Simulation summary

According to DFT-PBEsol, S diffusion along the coincidence interface of Rh(111) with Al-terminated α-Al₂O₃(0001) (3:1 supercell match, relative rotation 30°, with the strain (-2.2% and -2.2%) applied to Al₂O₃) (remark: the same calculation in r2SCAN missed its lab check; an idealized interface; the cell's two interfaces act on each other across the thin layer) has an energy penalty for substitutional occupancy by S relative to its most stable state there of 0.00 eV, an energy difference between the substitutional S–vacancy pair on Rh sites and the most stable state of S there of 0.55 eV and an energy difference between the S interstitial or interstitialcy and the most stable state of S there of 1.61 eV. At the DFT-PBEsol level, in-plane S diffusion at the Rh(111)/TiN(111) coincidence interface (Ti-terminated TiN) (16:13 supercell match, relative rotation 13.9°, with the strain (-0.4% and -0.4%) applied to TiN) (remark: the same calculation in r2SCAN missed its lab check; an idealized interface) shows an energy penalty for substitutional occupancy by S relative to its most stable state there of 0.00 eV, an energy difference between the substitutional S–vacancy pair on Rh sites and the most stable state of S there of 0.78 eV and an energy difference between the S interstitial or interstitialcy and the most stable state of S there of 1.13 eV. According to RPBE, S diffusion along the Σ3(112)[1-10] symmetric tilt GB in fcc Rh (remark: the same calculation in r2SCAN missed its lab check) has an energy penalty for substitutional occupancy by S relative to its most stable state there of 0.46 eV, an energy difference between the substitutional S–vacancy pair on Rh sites and the most stable state of S there of 1.18 eV and an energy difference between the S interstitial or interstitialcy and the most stable state of S there of 0.00 eV. According to DFT (r2SCAN), S diffusion in bulk fcc Au (remark: this method missed its lab check) has an energy penalty for substitutional occupancy by S relative to its most stable state there of 0.00 eV, an energy difference between the substitutional S–vacancy pair on Au sites and the most stable state of S there of 0.08 eV and an energy difference between the S interstitial or interstitialcy and the most stable state of S there of 1.16 eV. According to RPBE, S diffusion along the Σ9 (221)[1-10] symmetric tilt grain boundary in fcc Ir (remark: the same calculation in r2SCAN missed its lab check) has an energy penalty for substitutional occupancy by S relative to its most stable state there of 0.00 eV, an energy difference between the substitutional S–vacancy pair on Ir sites and the most stable state of S there of 0.53 eV and an energy difference between the S interstitial or interstitialcy and the most stable state of S there of 0.17 eV.